DFT-r2SCAN run on MnSnSb2O8 in Cmmm, (010)-oriented surface, 10.2 Å film (remark: not the ground state) finished: mean distance to the nearest neighbour = 2.008 Å, distance between the film's outermost nuclei = 9.509 Å, shortest distance between two atoms = 1.945 Å
DFT-r2SCAN run on PtBi2Se in R-3m, (11-20) surface, 4.0 Å film finished: mean distance to the nearest neighbour = 2.691 Å, distance between the film's outermost nuclei = 2.297 Å, shortest distance between two atoms = 2.678 Å
DFT-r2SCAN run on NbAu2 in P6/mmm, (10-10)-oriented surface, 4.0 Å film finished: mean distance to the nearest neighbour = 2.743 Å, distance between the film's outermost nuclei = 2.796 Å, shortest distance between two atoms = 2.743 Å
DFT-r2SCAN run on Mo4GaGeC2 in P-6m2, (11-20)-oriented surface, 7.7 Å film finished: mean distance to the nearest neighbour = 2.197 Å, distance between the film's outermost nuclei = 6.603 Å, shortest distance between two atoms = 1.996 Å
DFT-r2SCAN run on W4Mo in I4/m, (100)-oriented surface, 7.0 Å film finished: mean distance to the nearest neighbour = 2.618 Å, distance between the film's outermost nuclei = 5.951 Å, shortest distance between two atoms = 2.585 Å
DFT-r2SCAN run on TiVCrMn in P4mm, (110)-oriented surface, 6.1 Å film (remark: doubtful) finished: mean distance to the nearest neighbour = 2.513 Å
r²SCAN+rVV10 run on FeTa2S6 in C2/m, sheet, 1 layer finished: mean distance to the nearest neighbour = 2.351 Å, height between the outermost atoms = 3.608 Å, lattice constant a = 3.287 Å, lattice constant b = 17.59 Å
DFT-r2SCAN run on Pt2NiGe4 in R-3m, (11-20)-oriented surface, 9.8 Å film finished: mean distance to the nearest neighbour = 2.412 Å, distance between the film's outermost nuclei = 8.400 Å
HSE06+D3 run on PtS2Cl2 in C2/m, 2D form, 1 layer finished: mean distance to the nearest neighbour = 2.214 Å, height between the outermost atoms = 4.404 Å, lattice constant a = 3.586 Å, lattice constant b = 4.312 Å
DFT-r2SCAN run on Y3PdIn2Al3 in P-62m, (10-10) surface, 18.5 Å film finished: mean distance to the nearest neighbour = 2.812 Å, distance between the film's outermost nuclei = 17.17 Å, shortest distance between two atoms = 2.674 Å
DFT-HSE06 run on InGa2B2P5 in R3m, (11-20) surface, 5.4 Å film finished: mean distance to the nearest neighbour = 2.093 Å, distance between the film's outermost nuclei = 4.409 Å
DFT-HSE06 run on RbLi2YCl6 in R-3, (11-20)-oriented surface, 9.7 Å film finished: mean distance to the nearest neighbour = 2.489 Å, distance between the film's outermost nuclei = 9.248 Å, shortest distance between two atoms = 2.256 Å
DFT-r2SCAN run on Ti3MoIr2 in Cmmm, (100)-oriented surface, 4.4 Å film finished: mean distance to the nearest neighbour = 2.590 Å, distance between the film's outermost nuclei = 2.458 Å, shortest distance between two atoms = 2.554 Å
HSE06+D3 run on InSiS3 in P-31m, 2D form, 3 layers finished: mean distance to the nearest neighbour = 2.235 Å, height between the outermost atoms = 16.83 Å, mean spacing of the layers = 6.742 Å
DFT-r2SCAN run on MgLaSi2 in I4_1/amd, (110)-oriented surface, 6.0 Å film finished: mean distance to the nearest neighbour = 2.591 Å, distance between the film's outermost nuclei = 4.742 Å, shortest distance between two atoms = 2.268 Å
DFT-r2SCAN run on TaAu2Cu in P4mm, (110)-oriented surface, 4.1 Å film finished: mean distance to the nearest neighbour = 2.654 Å, distance between the film's outermost nuclei = 2.269 Å, shortest distance between two atoms = 2.586 Å
DFT-HSE06 run on TlFeBr4 in Pnna, (001)-oriented surface, 10.1 Å film (remark: not the ground state) finished: mean distance to the nearest neighbour = 2.511 Å, distance between the film's outermost nuclei = 9.389 Å, shortest distance between two atoms = 2.337 Å
DFT-HSE06 run on BaO3 in Aea2, (010) surface, 7.1 Å film finished: mean distance to the nearest neighbour = 1.727 Å, distance between the film's outermost nuclei = 5.287 Å, shortest distance between two atoms = 1.418 Å
DFT-PBEsol run on Au2Cu3, (001) film, about 15 Å thick, with Pd for the outermost Au finished: mean distance to the nearest neighbour = 2.536 Å, height between the outermost atoms = 12.36 Å, distance from a replaced site to the nearest atom of the rest of the film = 2.546 Å
DFT-r2SCAN run on Sc3AsTe in P2_1/m, (100)-oriented surface, 6.4 Å film finished: mean distance to the nearest neighbour = 2.755 Å, distance between the film's outermost nuclei = 5.151 Å, shortest distance between two atoms = 2.680 Å
DFT-HSE06 run on CsRbLa2O4 in P-6m2, (11-20)-oriented surface, 7.4 Å film finished: mean distance to the nearest neighbour = 2.411 Å, distance between the film's outermost nuclei = 7.358 Å, shortest distance between two atoms = 2.213 Å
DFT-PBEsol run on NaPrTiO4 in P4/nmm, (100)-oriented surface, 7.4 Å film finished: mean distance to the nearest neighbour = 2.007 Å, distance between the film's outermost nuclei = 6.101 Å, shortest distance between two atoms = 1.721 Å
DFT-r2SCAN run on IrNi5 in Amm2, (010)-oriented surface, 7.6 Å film finished: mean distance to the nearest neighbour = 2.398 Å, distance between the film's outermost nuclei = 6.283 Å, shortest distance between two atoms = 2.353 Å
DFT-r2SCAN run on In3GaN2As2 in Cm, (010)-oriented surface, 9.6 Å film finished: mean distance to the nearest neighbour = 2.163 Å, distance between the film's outermost nuclei = 8.895 Å, shortest distance between two atoms = 1.848 Å